Calculated properties

Calculations on trigonal Co₃NiAg₄Cu₈ [P3m1, trigonal] with EAM (force field) yield an elastic constant C44 of 28.25 GPa, a highest zone-centre vibration of the computed cell of 259.4 cm⁻¹, an energy of mixing from CoAgCu2 and NiAgCu2 in the P3m1 structure of 0.153 meV/atom, a Poisson's ratio (Hill average) of 0.382, a longitudinal speed of sound in a polycrystal of 4.303 km/s and a transverse speed of sound in a polycrystal of 1.880 km/s.